compound; case; method; remark; result
non-crystalline In-Ga oxide of metal composition In:Ga = 1:1; "In atom (with a share of the trapped electrons; neighbours O at 2.13, 2.14, 2.16, 2.31 and 2.61 Å; nearest metal In at 2.96 Å; 3.09 Å from the defect) at interstitial H (charge -1; as a hydroxyl; nearest metals In at 2.4 Å, In at 2.5 Å, Ga at 2.8 Å, In at 2.9 Å and In at 3.0 Å)"; r2SCAN; "not checked against measurements; a learned potential made the glass; it may ionize in a larger cell; metals trap two of the electrons, and in HSE06 such forms are almost never as stable as charge +1; includes a lasting rearrangement of the glass; without the cell's charged background, about 0.2 eV higher per unit of positive charge; with the core hole its sign may differ"; "initial-state In 1s binding-energy shift (relative to its element's mean in the defect-free film) -0.06 eV; initial-state In 1s binding-energy shift (relative to the same atom without the defect) 0.27 eV"
amorphous phase of Si3N4; one He atom, at one cell's bottleneck, in a ring of 4 Si and 4 N atoms, centred 1.39 Å from the nearest atom of the undisturbed glass, closest contact He to N 2.04 Å; r2SCAN+rVV10; "not checked against measurements; a learned potential made the glass"; "barrier to permeation (highest point of the easiest path through the glass, relative to the free gas) 2.21 eV; barrier to diffusion (highest point of the easiest path through the glass, relative to the lowest site) 2.10 eV; zero-point correction to the barrier to permeation 0.09 eV"
an O vacancy near the interface of amorphous Al2O3 on amorphous InGaZn4O7; 5.2 Å into the amorphous Al2O3 from interface 1, total charge 0, reaction: the O vacancy + H2 → 2 H on its cations; r2SCAN+rVV10; "one path at one site in one model; may include a change elsewhere in the stack; not checked against measurements"; energy of the final state relative to the neutral site alone and H2 in the gas -1.07 eV
single tellurium atom adsorbed on a suspended GaTe monolayer; -; rev-vdW-DF2; such values missed their lab check; "transition level above valence band (-1/-2) 2.06 eV; transition level below conduction band (-1/-2) -0.61 eV; transition level relative to the vacuum level (-1/-2) -3.44 eV"
bare Ru(0001); "reaction Ta(NtBu)(NMe2)3 → Ta(NtBu)(NMe2)2* + NMe2* (Ta(NtBu)(NMe2)3 = (tert-butylimido)tris(dimethylamido)tantalum) at a full inhibitor layer of (dimethylamino)trimethylsilane (bound by SiMe3(NMe2) → SiC5H14N* + ½ H2; 1.9 per nm²), 1.57 nm² cell"; r2SCAN+rVV10; "not checked against measurements; from a constrained structure, not a true saddle; the inhibitors move aside, over an unknown barrier"; "transition-state energy (relative to the separated reactants) 1.59 eV; activation barrier (from the adsorbed state) 1.93 eV; shift of the transition-state energy by the inhibitor (inhibited less uninhibited surface, each at its best site) 5.24 eV"
cleavage of oxygen from surface-bound HCO, with CH and O both staying adsorbed, on Al3Ta(110) terminated by aluminum; -; RPBE//rev-vdW-DF2; not checked against measurements; reaction energy (each species adsorbed separately) -1.54 eV
hydrogenated amorphous silicon, with 10% H (modelled as H12Si108); one HF molecule, at one cell's bottleneck, in a ring of 10 Si atoms, centred 2.08 Å from the nearest atom of the undisturbed glass, closest contact H to Si 2.29 Å; r2SCAN+rVV10; "a learned potential made the glass; for the intact gas, which may also react with the glass"; "length of the hop over the barrier 4.6 Å; largest net move of an atom of the glass in the hop over the barrier 0.2 Å; barrier of that single hop from its shallower side (at coarser settings) 2.78 eV; barrier of that single hop from its deeper side (at coarser settings) 3.38 eV"
cyclo[CCCH2CHCCCHCH]* + * → cyclo[CCCHCHCCCHCH]* + H* on IrAl(110) (Al/Ir-terminated); -; rev-vdW-DF2; not checked against measurements; reaction energy (each species adsorbed separately) -0.07 eV
one Li atom on free-standing monolayer 1T-ZrS2 with one S vacancy in the upper face; where it lands from above, in a periodic sheet of 47 atoms; r2SCAN+rVV10; the spin state depends on the k-mesh; "highest filled level relative to the vacuum (on the atom's side) -4.80 eV; lowest empty level relative to the vacuum (on the atom's side) -4.71 eV"
regular Ge-Ge bond near the nitrogen-incorporated GeO2/Ge(001) interface; 1.1 Å into the Ge from interface 2, total charge 0, reaction: Ge-Ge + H2 → Ge-H + H-Ge; HSE06; "one path at one site in one model; not checked against measurements"; "energy of the initial state relative to the neutral site alone and H2 in the gas 0.32 eV; energy of the transition state relative to the neutral site alone and H2 in the gas 2.98 eV; energy of the final state relative to the neutral site alone and H2 in the gas 1.15 eV"
polar orthorhombic (Pca21) HfO2 with Sn on 6.25% of the cation sites; (111) film at +2% biaxial strain, one quasi-random Hf30Sn2O64 cell, single domain, axis 1 the long one and 3 along the polarization as counted from fluorite; PBEsol; not checked against measurements; "elastic constant C44 84 GPa; elastic constant C55 62 GPa; elastic constant C66 111 GPa"
isolated system of one neutral palladium atom and one neutral lead atom; lowest electronic state found, relative to the separate atoms; scalar-relativistic MP2; not checked against measurements; "interaction energy (0.7 Å apart) 1367.3 eV; interaction energy (0.8 Å apart) 810.5 eV; interaction energy (0.9 Å apart) 499.5 eV; interaction energy (1 Å apart) 318.0 eV; interaction energy (1.1 Å apart) 205.8 eV"